Calculated properties

Task: estimate the DFT (PBEsol) result for an ordered KCl0.5Br0.5(11-20) slab in #166 (4.5 Å thick layer).
Answer: calculated band gap 4.34 eV

Q: What does r2SCAN meta-GGA give for TiCdCu2S4 in #121 (remark: doubtful: it includes the strain energy of another functional's geometry)?
A: The E_f is -0.88 eV/atom.

Q: What does PET-OMat-S (machine-learned potential) give for substitutional Y on the Zr site (YZr) (4-fold site) in ordered Hf0.25Zr0.5Ti0.25O2 in #82 (1 in every 8 substituted)?
A: The energy of substitution is 1.16 eV.

Q: What does SCAN give for Mo2SbS2 in #11?
A: The DOS near EF (about ±0.4 eV) is 0.305 states/eV per atom.

Task: estimate the SevenNet-l3i5 (machine-learned potential) result for a neutral Si-site vacancy (VSi) (site 4 of 6) in ordered Zr0.25Ti0.75Si2 in #8 (24-atom simulation cell, with respect to the elemental phases).
Answer: formation energy 1.50 eV

Task: estimate the r2SCAN meta-GGA result for a PNbS4(100) slab in #82 (8.4 Å thick layer) (remark: doubtful: the cells may differ in a second way, such as a distortion that only some of them made, so their differences needn't come from the stated change).
Answer: surface energy γ 0.25 J/m^2

Q: What does DFT (PBEsol) give for the (110) face of tetrataenite (FeNi) (10.5 Å thick layer)?
A: The E_vac − EF is 4.72 eV.

Q: What does DFT (PBEsol) give for an AuCeSb2(100) slab in #129 (4.4 Å thick layer)?
A: The E_vac − EF is 4.09 eV.

Q: What does DFT-LDA give for a barium tellurite(001) slab in #11 (6.8 Å thick layer) (remark: doubtful: it includes the strain energy of another functional's geometry)?
A: The surface energy γ is 0.28 J/m^2.

Q: What does DFT (PBEsol) give for a thin film exposing the (001) face of Sn2AgLi2 (thickness ≈ 10 Å, indices referred to the ordered cell, Cd substituted for the outermost Li)?
A: The E_vac − EF is 4.38 eV.

Q: What does rev-vdW-DF2 give for ordered In0.25Ga0.75Te0.5Se0.25S0.25 in #8 (remark: doubtful: the gap is so narrow that the bands may be inverted)?
A: The electron effective mass is 0.19 m_e.

Q: What does r2SCAN meta-GGA give for ordered Zr0.5Ti0.5GeSi in #5?
A: The DOS near EF (about ±0.4 eV) is 0.331 states/eV per atom.